Computed values

Compound, Symmetry, Case, Method, Remark, Result
Sc5Au4Tl, No. 123, -, r2SCAN meta-GGA, −1.63 eV and −1.68 eV on other faces, r²SCAN adsorption energy of CO -3.91 eV
Rb2CuTaSe4, Fddd, -, HSE06 hybrid DFT, -, calculated minimum direct energy gap 3.07 eV; calculated Eg (with SOC) 2.86 eV
Ti2TcIr, No. 225, (110) surface plane, r2SCAN+rVV10, -, E_vac − EF 4.7 eV
BiPd2Te3, No. 4, (001) surface plane, r2SCAN meta-GGA, -, E_surf 0.3 J m-2
BaIrSi, P213, -, r2SCAN meta-GGA, -, shear modulus 20 GPa; tensile modulus 56 GPa
kappa-phase Hf9Mo4S, -, -, r2SCAN meta-GGA, -, calculated bandgap energy 0.0 eV
LiPd7, Fm-3m, (111) surface, r2SCAN meta-GGA, "on the LiPd3 side of (111), next to Pd", r2SCAN E_act for CH4_ads dissociation 0.77 eV; ΔE‡_diss from CH4(g) (r²SCAN) 0.642 eV; r2SCAN dissociative adsorption energy of CH4 (adjacent fragments) 0.07 eV; ETS for CH4 dissociation in r2SCAN 0.64 eV
CrTiF6, No. 139, -, r2SCAN+U, -, ρ_calc 2.86 g/cm3; energy relative to competing phases 78 meV atom⁻¹
InAsS4, No. 82, Sn_In, the study of a defect in DD-RSH-CAM (with r2SCAN+rVV10's lattice and size correction), -, DD-RSH-CAM donor ionization energy 1.36 eV; defect acceptor level above the VBM (DD-RSH-CAM) 2.45 eV; depth of the deepest CTL from the closest band edge (DD-RSH-CAM functional) 1.36 eV
Cr11Si24S, No. 22, -, r2SCANh, -, V/N 12 Å^3/atom
LaMn2GeN, No. 63, -, r2SCAN+rVV10, -, shear modulus 69 GPa; tensile modulus 168 GPa
Ag2InGaTe2Se2, No. 5, -, HSE06+D3, -, enthalpy of formation -0.4 eV/atom